Computed values

* HfNiP (No. 194): r2SCAN meta-GGA unscreened plasma energy of free electrons 4.06 eV, lowest plasmon 20.25 eV, sunlight absorbed by an opaque piece 52 %, daylight through a 10 nm film 32 %, width of hyperbolic range 0.00 eV, mean interband ε2 from 800 to 2500 nm 20
* AsCaPPd2 (No. 139): r2SCAN meta-GGA unscreened plasma energy of free electrons 3.64 eV, least unscreened plasma energy over polarisations 3.21 eV, lowest plasmon 14.90 eV, plasmonic quality −ε1/ε2 at 633 nm 0.49, sunlight absorbed by an opaque piece 41 %, daylight through a 10 nm film 41 %
* (O2)Zn2F5 (Cmmm): r2SCAN meta-GGA unscreened plasma energy of free electrons 1.10 eV, least unscreened plasma energy over polarisations 0.37 eV, lowest plasmon 1.27 eV, width of clear window above plasmon 7.37 eV, sunlight absorbed by an opaque piece 81 %, daylight through a 10 nm film 92 %
* ScZn2Al (Amm2): r2SCAN meta-GGA unscreened plasma energy of free electrons 4.78 eV, least unscreened plasma energy over polarisations 4.65 eV, lowest plasmon 14.22 eV, plasmonic quality −ε1/ε2 at 633 nm 0.26, sunlight absorbed by an opaque piece 37 %, daylight through a 10 nm film 22 %
* AsLaRh (No. 109): r2SCAN meta-GGA unscreened plasma energy of free electrons 3.04 eV, least unscreened plasma energy over polarisations 2.45 eV, lowest plasmon 13.55 eV, sunlight absorbed by an opaque piece 51 %, daylight through a 10 nm film 28 %, width of hyperbolic range 0.00 eV
* MgAu12In3 (P4/mmm): r2SCAN meta-GGA unscreened plasma energy of free electrons 7.55 eV, least unscreened plasma energy over polarisations 7.26 eV, plasmonic quality −ε1/ε2 at 633 nm 1.3, sunlight absorbed by an opaque piece 22 %, daylight through a 10 nm film 36 %, width of hyperbolic range 0.00 eV
* N4TaTi4 (No. 87): r2SCAN meta-GGA unscreened plasma energy of free electrons 3.45 eV, least unscreened plasma energy over polarisations 2.83 eV, lowest plasmon 15.93 eV, plasmonic quality −ε1/ε2 at 633 nm 0.36, sunlight absorbed by an opaque piece 37 %, daylight through a 10 nm film 20 %
* ErMo2Al4 (I4/mmm): r2SCAN meta-GGA unscreened plasma energy of free electrons 3.60 eV, least unscreened plasma energy over polarisations 3.40 eV, lowest plasmon 17.26 eV, sunlight absorbed by an opaque piece 46 %, daylight through a 10 nm film 28 %, width of hyperbolic range 0.00 eV
* YScB4 (P6/mmm): r2SCAN meta-GGA unscreened plasma energy of free electrons 5.28 eV, least unscreened plasma energy over polarisations 4.95 eV, lowest plasmon 18.69 eV, sunlight absorbed by an opaque piece 52 %, daylight through a 10 nm film 43 %, width of hyperbolic range 0.00 eV
* Ru2CuAl3 (Cmmm): r2SCAN meta-GGA unscreened plasma energy of free electrons 4.47 eV, least unscreened plasma energy over polarisations 4.10 eV, lowest plasmon 20.93 eV, sunlight absorbed by an opaque piece 47 %, daylight through a 10 nm film 28 %, width of hyperbolic range 0.00 eV
* C5Ca4CuNi2 (No. 12): r2SCAN meta-GGA unscreened plasma energy of free electrons 2.34 eV, least unscreened plasma energy over polarisations 1.62 eV, lowest plasmon 11.69 eV, sunlight absorbed by an opaque piece 66 %, daylight through a 10 nm film 51 %, width of hyperbolic range 0.00 eV
* AsAuHgPd4 (No. 123): r2SCAN meta-GGA unscreened plasma energy of free electrons 4.24 eV, least unscreened plasma energy over polarisations 4.07 eV, plasmonic quality −ε1/ε2 at 633 nm 0.29, sunlight absorbed by an opaque piece 39 %, daylight through a 10 nm film 24 %, width of hyperbolic range 0.00 eV
* PdSiSrZn2 (No. 44): r2SCAN meta-GGA unscreened plasma energy of free electrons 5.08 eV, least unscreened plasma energy over polarisations 4.48 eV, lowest plasmon 12.99 eV, plasmonic quality −ε1/ε2 at 633 nm 0.25, sunlight absorbed by an opaque piece 39 %, daylight through a 10 nm film 27 %
* Al4Cu2Zr (No. 11): r2SCAN meta-GGA unscreened plasma energy of free electrons 2.74 eV, least unscreened plasma energy over polarisations 2.43 eV, lowest plasmon 16.43 eV, sunlight absorbed by an opaque piece 43 %, daylight through a 10 nm film 15 %, width of hyperbolic range 0.00 eV
* LaPd4CuIn2 (R-3m): r2SCAN meta-GGA unscreened plasma energy of free electrons 4.89 eV, least unscreened plasma energy over polarisations 3.83 eV, lowest plasmon 10.95 eV, plasmonic quality −ε1/ε2 at 633 nm 0.68, sunlight absorbed by an opaque piece 32 %, daylight through a 10 nm film 38 %
* Al8Ir2Pd (No. 71): r2SCAN meta-GGA unscreened plasma energy of free electrons 4.16 eV, least unscreened plasma energy over polarisations 3.65 eV, lowest plasmon 18.29 eV, sunlight absorbed by an opaque piece 44 %, daylight through a 10 nm film 21 %, width of hyperbolic range 0.00 eV
* La2Pd4Pt2Si (I4/mmm): r2SCAN meta-GGA unscreened plasma energy of free electrons 2.65 eV, least unscreened plasma energy over polarisations 2.27 eV, lowest plasmon 11.28 eV, plasmonic quality −ε1/ε2 at 633 nm 0.04, sunlight absorbed by an opaque piece 45 %, daylight through a 10 nm film 30 %
* Ag9Au2Sn (No. 123): r2SCAN meta-GGA unscreened plasma energy of free electrons 7.16 eV, least unscreened plasma energy over polarisations 6.77 eV, plasmonic quality −ε1/ε2 at 633 nm 2.5, sunlight absorbed by an opaque piece 16 %, daylight through a 10 nm film 40 %, width of hyperbolic range 0.00 eV
* Sc2Co3Pt (R-3m): r2SCAN meta-GGA unscreened plasma energy of free electrons 3.31 eV, least unscreened plasma energy over polarisations 3.02 eV, lowest plasmon 11.53 eV, plasmonic quality −ε1/ε2 at 633 nm 0.25, sunlight absorbed by an opaque piece 39 %, daylight through a 10 nm film 21 %
* Au2Ga8Pt3 (No. 65): r2SCAN meta-GGA unscreened plasma energy of free electrons 5.28 eV, least unscreened plasma energy over polarisations 4.79 eV, lowest plasmon 14.84 eV, plasmonic quality −ε1/ε2 at 633 nm 0.37, sunlight absorbed by an opaque piece 32 %, daylight through a 10 nm film 20 %
* Al3Ba4Ge5 (No. 187): r2SCAN meta-GGA unscreened plasma energy of free electrons 3.43 eV, least unscreened plasma energy over polarisations 1.70 eV, lowest plasmon 11.40 eV, sunlight absorbed by an opaque piece 56 %, daylight through a 10 nm film 32 %, width of hyperbolic range 0.12 eV
* Cu2Si2U (No. 139): r2SCAN meta-GGA unscreened plasma energy of free electrons 2.69 eV, least unscreened plasma energy over polarisations 2.06 eV, lowest plasmon 16.54 eV, sunlight absorbed by an opaque piece 47 %, daylight through a 10 nm film 24 %, width of hyperbolic range 0.00 eV
* Au5Bi2Ge2 (No. 12): r2SCAN meta-GGA unscreened plasma energy of free electrons 4.23 eV, least unscreened plasma energy over polarisations 3.42 eV, lowest plasmon 11.37 eV, plasmonic quality −ε1/ε2 at 633 nm 0.36, sunlight absorbed by an opaque piece 34 %, daylight through a 10 nm film 18 %
* Fe4NiPt (Pmmm): r2SCAN meta-GGA unscreened plasma energy of free electrons 6.18 eV, least unscreened plasma energy over polarisations 5.78 eV, plasmonic quality −ε1/ε2 at 633 nm 0.11, sunlight absorbed by an opaque piece 35 %, daylight through a 10 nm film 20 %, width of hyperbolic range 0.00 eV
* In7Mg2 (No. 162): r2SCAN meta-GGA unscreened plasma energy of free electrons 7.75 eV, least unscreened plasma energy over polarisations 7.16 eV, lowest plasmon 11.14 eV, plasmonic quality −ε1/ε2 at 633 nm 2.0, sunlight absorbed by an opaque piece 12 %, daylight through a 10 nm film 13 %
* Al2C (No. 164): r2SCAN meta-GGA unscreened plasma energy of free electrons 4.38 eV, least unscreened plasma energy over polarisations 4.25 eV, sunlight absorbed by an opaque piece 55 %, daylight through a 10 nm film 34 %, width of hyperbolic range 0.00 eV, mean interband ε2 from 800 to 2500 nm 9.8
* IrPd3Sn4Sr2 (No. 115): r2SCAN meta-GGA unscreened plasma energy of free electrons 4.48 eV, least unscreened plasma energy over polarisations 2.56 eV, lowest plasmon 12.20 eV, plasmonic quality −ε1/ε2 at 633 nm 0.88, sunlight absorbed by an opaque piece 36 %, daylight through a 10 nm film 42 %
* Fe2Ni (No. 63): r2SCAN meta-GGA unscreened plasma energy of free electrons 6.57 eV, least unscreened plasma energy over polarisations 6.34 eV, lowest plasmon 14.87 eV, plasmonic quality −ε1/ε2 at 633 nm 0.15, sunlight absorbed by an opaque piece 34 %, daylight through a 10 nm film 23 %
* Ca2Mg3Pt2Sn (No. 8): r2SCAN meta-GGA unscreened plasma energy of free electrons 3.57 eV, least unscreened plasma energy over polarisations 2.23 eV, lowest plasmon 11.41 eV, plasmonic quality −ε1/ε2 at 633 nm 0.50, sunlight absorbed by an opaque piece 37 %, daylight through a 10 nm film 39 %
* Ga5Mn2 (No. 127): r2SCAN meta-GGA unscreened plasma energy of free electrons 3.56 eV, least unscreened plasma energy over polarisations 3.33 eV, lowest plasmon 15.46 eV, plasmonic quality −ε1/ε2 at 633 nm 0.22, sunlight absorbed by an opaque piece 38 %, daylight through a 10 nm film 21 %
* Mo8NbTa3 (No. 71): r2SCAN meta-GGA unscreened plasma energy of free electrons 6.80 eV, least unscreened plasma energy over polarisations 6.46 eV, lowest plasmon 10.89 eV, plasmonic quality −ε1/ε2 at 633 nm 0.00, sunlight absorbed by an opaque piece 35 %, daylight through a 10 nm film 17 %
* CuPZn (No. 156): r2SCAN meta-GGA unscreened plasma energy of free electrons 3.94 eV, least unscreened plasma energy over polarisations 2.98 eV, lowest plasmon 1.08 eV, width of clear window above plasmon 0.07 eV, sunlight absorbed by an opaque piece 56 %, daylight through a 10 nm film 27 %